revTPSS gives tetragonal Ba2FeNbO6 (barium iron niobate) (P4/mmm, no. 123) ((001) plane strained biaxially by +1.5%) (remark: not the ground state) a calculated bandgap of 0.0 eV.
GGA-PBEsol gives hexagonal MgTe (magnesium telluride) (P6_3mc, no. 186) (+3% strain applied along the [11-20] axis) a cell length a of 4.544 angstrom, a length of lattice vector c of 14.73 angstrom, a ρ_calc of 3.748 g cm⁻³, a mean distance to the closest neighbouring atom of 2.790 angstrom, a shortest Mg nearest-neighbour distance of 2.788 angstrom and a first-shell Mg bond distance (max.) of 2.807 angstrom. As measured, unstrained MgTe (wurtzite, P63mc) has a density of 3.85 g/cm³.
PW91 gives rhombohedral PbMgSSe (R3m, no. 160) (at a pressure of 4 GPa) an average volume per atom of 26 Å^3/atom.
PBE+D3(BJ) predicts that orthorhombic tantalum molybdenum sulfide (TaMo3S8) (Imm2, no. 44) (-0.5% strain applied along the [001] axis) has a first-shell S bond distance (max.) of 2.437 angstrom and a mean transverse strain ε_trans of 0.090 %.
MACE-MPA-0 (machine-learned potential) predicts that Li4Hg2SiGeO8 (Pm) has a bulk elastic modulus of 72 GPa.
LDA predicts that cubic iron carbide (Fe4C) (Pm-3m, no. 221) (ferromagnetic configuration) (remark: doubtful) has an electronic density of states near the Fermi level (within about 0.4 eV) of 1.044 states/eV per atom and a spin polarisation near the Fermi level of -26.24 %.
GGA-PBE predicts that orthorhombic ordered Hf0.25Ti0.75N (Cmmm, no. 65) (under +0.75% shear between [100] and [010]) has an electronic density of states near the Fermi level (within about 0.2 eV) of 0.417 states/eV per atom.
rVV10 predicts that WMo3S2Se6 (P3m1) has a cell length a of 3.318 angstrom, a length of lattice vector c of 25.94 angstrom, a ρ_calc of 6.778 g cm⁻³ and a mean distance to the closest neighbouring atom of 2.527 angstrom.